Ti2TaC3 (Pnma, no. 62) was studied in r2SCAN, where its absorption of a small sphere in water (400 to 700 nm) equals 9.3 μm²/μm³ and its absorption of a small sphere in water (700 to 1350 nm) equals 11 μm²/μm³.
Within r2SCAN, SrRhCuGe2 (I-4m2, no. 119) is found to have an absorption of a small sphere in water (400 to 700 nm) of 22 μm²/μm³ and an absorption of a small sphere in water (700 to 1350 nm) of 9.0 μm²/μm³.
HfTi5C6 (C2/m, no. 12) was studied in r2SCAN, where its absorption of a small sphere in water (400 to 700 nm) equals 12 μm²/μm³ and its absorption of a small sphere in water (700 to 1350 nm) equals 5.9 μm²/μm³.
Hf4BSe5 (C2/m, no. 12) was studied in r2SCAN, where its absorption of a small sphere in water (400 to 700 nm) equals 15 μm²/μm³ and its absorption of a small sphere in water (700 to 1350 nm) equals 3.3 μm²/μm³.